DFT results

[r²SCAN+rVV10] amorphous 51.5Ta₂O₅·25.8ZrO₂·22.7HfO₂ (remark: a learned potential made the glass): ρ = 7.553 g/cc, Young's modulus E = 108 GPa, cation coordination number (mean) = 6.00, average bond length d_avg = 2.022 angstrom, formation energy E_f = -3.22 eV/atom
[r²SCAN+rVV10] a-Hf₀.₅₉La₀.₄₁O₁.₂₈₃N₀.₃₄₁ (remark: a learned potential made the glass): ρ = 8.084 g/cc, Young's modulus E = 110 GPa, cation coordination number (mean) = 6.24, average bond length d_avg = 2.285 angstrom, formation energy E_f = -3.29 eV/atom